Computed values

Formula, Space group, System, Theory, Remark, Result
α-cristobalite SiO2(101) with 4.9 single silanols per nm², -, "band of the torsion of OH2 bonded to La (mixed with the torsion of OH bonded to Si; one mode per cell) at the reacting site before the step La-O-H* + HfCl4 → La-O-HfCl3* + HCl (earlier: LaCp3 binds at O-H and loses Cp as CpH, then H2O replaces the grafted group's Cp with OH, releasing CpH (twice)), 1.6 nm² cell", rev-vdW-DF2, "not checked against measurements; other bonds also changed, which the equation doesn't show; less sure, as it couples to atoms that were held", "infrared intensity (per cell, field normal to the surface) 4.5 km/mol"
hafnium diboride (HfB2), #191, "AlB2-type phase, under pure shear stress on (0001) along [2-1-10]", r2SCAN meta-GGA, -, distance between the Hf-B neighbours that the load stretches most (at 17.5% shear strain) 2.759 Å; distance between the Hf-B neighbours that the load stretches most (at 21% shear strain) 2.819 Å; distance between the Hf-B neighbours that the load stretches most (at 24.5% shear strain) 2.880 Å; distance between the Hf-B neighbours that the load stretches most (at 28% shear strain) 2.943 Å; distance between the Hf-B neighbours that the load stretches most (at 31.5% shear strain) 3.008 Å; distance between the Hf-B neighbours that the load stretches most (at 35% shear strain) 3.072 Å
GaAl3P4, P-43m, "Re on Al's site, an ordered alloy", r2SCAN meta-GGA, -, "distance from the Re atom to its nearest neighbour, P (charge +2) 2.32 Å; displacement of the Re atom from the lattice site (charge +2) 0.01 Å; distance from the Re atom to its nearest neighbour, P (charge +1) 2.32 Å; displacement of the Re atom from the lattice site (charge +1) 0.01 Å; distance from the Re atom to its nearest neighbour, P (charge 0) 2.32 Å; displacement of the Re atom from the lattice site (charge 0) 0.01 Å"
Si-N bond breaking in silicon nitride (modeled by the cluster Si(NHSiH3)2F-NHSiH3) by an aqueous etchant of HF plus H3PO4, -, "microsolvated by 3 additional H2O, c(preassociated etchant) = 1 mol/L, associative path", ωB97M-V/C-PCM//B3LYP-D4, "this method missed its lab check; another of the molecules may react from a side branch more easily; rough, as its top isn't a saddle; ωB97M-V's Si-N barriers are far below those from measured etch rates", "Gibbs energy barrier at 25 °C (largest rise from the reactants or any minimum reached first) 48.8 kJ/mol; log10 of the Eyring rate per bond in s⁻¹ (25 °C, 1 mol/L of preassociated etchant) 4.2"
A-lanthanum(III) oxide, -, "nitrogen substitutional on oxygen adjacent to a silicon substitutional on lanthanum, charge +1, spin 1/2, on the O site with 6 La at a mean 2.73 Å, about Cs symmetry, nucleus: O with 1 Si at 1.65 Å and 3 La at 2.67 to 2.82 Å, 3.15 Å from the atom with the most spin, mean of 2 alike", DD-PBE0 on HSE06 geometries, this charge is never the stable one, isotropic ¹⁷O hyperfine coupling a -4.56 MHz; axial ¹⁷O hyperfine coupling b (A∥ = a + 2b) -2.54 MHz; quadrupole coupling eQVzz/h of ¹⁷O -3.13 MHz; net spin on the atom (in its Voronoi cell) 0.016 electrons
"substitutional Ge_(1−x)Ti_x (Fd-3m, x = 3.12%, [Ti] = 1.4×10²¹ cm⁻³)", -, "neutral dopants in a periodic supercell, undoped r2SCAN lattice parameters", r2SCAN meta-GGA, not checked against measurements, computed change in the band gap from the dopants' lattice strain alone -0.034 eV
amorphous In-Ga-Zn oxide (In:Ga:Zn = 1:1:4), -, "O atom (bonded to 1 Ga and 3 Zn; 2.81 Å from the defect) at an O vacancy with one H 2.9 Å away (charge -1; as H on metal; the missing O was bonded to 4 Zn; the metals nearest to the vacant site are Zn at 1.1 Å, Zn at 1.6 Å, Zn at 2.2 Å, Zn at 3.2 Å and Zn at 3.3 Å)", LAK on r2SCAN geometries, "such values missed their lab check; a learned potential made the glass; metals trap two of the electrons, and in HSE06 such forms are almost never as stable as charge +1; includes a lasting rearrangement of the glass", quadrupole coupling C_Q of ¹⁷O -1.82 MHz
amorphous In-Ga-Zn oxide (In:Ga:Zn = 2:3:1), -, "O atom (neighbours Ga at 1.83 Å (which has 4 O), Zn at 1.89 Å (5 O), In at 2.16 Å (5 O); 2.97 Å from the defect) at an O vacancy (charge 0; the missing O was bonded to 2 In and 1 Ga; nearest metals Ga at 1.5 Å, In at 2.4 Å, In at 2.5 Å, Zn at 2.9 Å and Ga at 2.9 Å), 1 eV broadening, energy scale calibrated to ZnO's measured peak", LAK with a full core hole on r2SCAN geometries, not checked against measurements; a learned potential made the glass, peak cross-section of the O K-edge absorption (1st of 4 peaks) 0.98 Mb; peak cross-section of the O K-edge absorption (2nd of 4 peaks) 1.00 Mb; peak cross-section of the O K-edge absorption (3rd of 4 peaks) 0.72 Mb; peak cross-section of the O K-edge absorption (4th of 4 peaks) 0.54 Mb
aluminium nitride (AlN), -, "silicon substitutional on aluminum adjacent to a zirconium substitutional on aluminum, charge +1, spin 1/2, about C1 symmetry, nucleus: Zr with 5 N at 2.03 to 2.73 Å, part of the defect and with the most spin", DD-PBE0 on HSE06 geometries, -, net spin on the atom (in its Voronoi cell) 0.612 electrons
"a 6-atom Zn cluster on bare Ge(100), with buckled dimers (p(2×2))", -, unreacted with the surface, rev-vdW-DF2, the same calculation in r2SCAN+rVV10 missed its lab check; may include a change of the surface itself; an atom lies within the surface, energy of the heaped or upright form less the flat-lying form 0.73 eV
tantalum(IV) carbide (TaC), #225, "self-supporting film (orientation (110), thickness 0.63 nm), 4-layer slab", PBEsol on rescaled r2SCAN geometries, this method missed its lab check on elements' work functions, work function 4.26 eV
rhenium (Re), #194, [2-1-10] tensile deformation with full transverse and shear relaxation, r2SCAN meta-GGA, "in r2SCAN the structure is unstable, or nearly so, even before it's strained; the structure may change to another form before the highest stress", true tensile stress (at 15.6% tensile strain) 20.7 GPa; true tensile stress (at 16.2% tensile strain) 20.2 GPa; true tensile stress (at 17.5% tensile strain) 18.6 GPa
InGaZnO4, P2/m, "Li on Zn's site next to Mg on Zn's site, Ga and Zn ordered in rows, charge +1, spin 1, about Cs symmetry, nucleus: Ga with 4 O at 1.84 to 1.87 Å, 2.67 Å from the atom with the most spin, mean of 2 alike", DD-PBE0 on HSE06 geometries, the isotropic part lacks core polarization, isotropic ⁶⁹Ga hyperfine coupling a -17.9 MHz; axial ⁶⁹Ga hyperfine coupling b (A∥ = a + 2b) 0.26 MHz
extra O atom at an interstitial site near the amorphous HfO2/amorphous In3GaZn2O8 interface, -, "a-In3GaZn2O8, 4.3 Å from interface 2, neighbours 1 In + 2 O at q = +2, 3 In + 1 Zn at q = -2", HSE06 hybrid DFT, one site in one model; not converged with the cell's size; its depth differs with its charge; this method missed its lab check, effective correlation energy U (charge +1) -0.79 eV
cobalt disilicide (CoSi2), #225, "(111) cleavage with In replacing Si atoms at the fracture plane, CaF2-type structure, In areal density 2.05 nm⁻² or 1 per 4 in-plane primitive cells, neutral supercell, cut between layers spaced 1.53 Å, Si outermost on both faces, In residing on the relaxed cleaved surface", r2SCAN meta-GGA, -, Bader charge of In 0.44 e; shortest In-Co distance 2.608 Å; height of In above the outermost host atom 0.81 Å
amorphous In-Ga mixed oxide with a molar In-to-Ga ratio of 3:1, -, "In atom (neighbours O at 2.07, 2.11, 2.12 and 2.14 Å; H at 1.88 Å; nearest metal Ga at 3.04 Å; 1.88 Å from the defect) at an O vacancy holding one H (charge +1; as H on metal; the missing O was bonded to 4 In; nearest metals In at 2.0 Å, In at 2.2 Å, In at 2.4 Å, In at 2.6 Å and In at 3.3 Å)", HSE06 ΔSCF on r2SCAN geometries, "not checked against measurements; a learned potential made the glass; without the cell's charged background, about 0.2 eV higher per unit of positive charge", core-level In 3d binding-energy shift (relative to its element's mean in the defect-free film) 0.07 eV